Computed values

formula, system, functional, remark, result
a-TiO2 (4.1 OH/nm²), "reaction O-H* + HfCpCl3 → O-Hf(C5H5)Cl2* + HCl (HfCpCl3 = trichloro(cyclopentadienyl)hafnium), 1.46 nm² surface unit cell, gas-phase pressure of 10 Pa", transition-state theory on r²SCAN+rVV10, not checked against measurements; one patch of a glass that a learned potential made; with estimated vibrations, "Arrhenius activation energy for desorption of the gaseous product at 250 °C 0.51 eV; log10 of the pre-exponential factor for product desorption in s⁻¹ at 250 °C 16.0; lg(k_des/s⁻¹) for gaseous product desorption, T = 250 °C 11.1"
the gas-phase dissociative ionization e⁻ + ZnMe(vinyl) → Zn(vinyl) + CH3⁺ + 2 e⁻, -, r²SCAN-D4//ωB97X-D3(BJ), not checked against measurements, thermochemical onset at 0 K 13.12 eV